With r2SCAN+rVV10 shifted to the HSE06 gap, we obtain for RaLa2ZnS5 (radium lanthanum zinc sulfide) (I4/mcm, No. 140) a no(589 nm) of 2.64 and a RI at 589 nm (along c) of 2.59.
With r²SCAN, we obtain for Sc4In2CN (P-3m1, No. 164) an occupation n_3d per Sc atom of 1.7, a barycentre of the filled part of the Sc 3d band referenced to the Fermi energy of -2.18 eV, an occupation n_5s per In atom of 1.3, a barycentre of the filled part of the In 5s band referenced to the Fermi energy of -5.05 eV, an occupation n_5p per In atom of 2.3 and a barycentre of the filled part of the In 5p band referenced to the Fermi energy of -2.09 eV.
Calculations on Ca2As3 (calcium arsenide) (P2/c, No. 13) with r²SCAN yield a volume per atom of 24.1 Å3/atom.
With r2SCAN+U, we obtain for SrCaMnO4 (strontium calcium manganese oxide) (I4mm, No. 107) a Mn–O nearest-neighbor distance of 1.87 Å, a Ca–O nearest-neighbor distance of 2.39 Å and a Sr–O nearest-neighbor distance of 2.39 Å.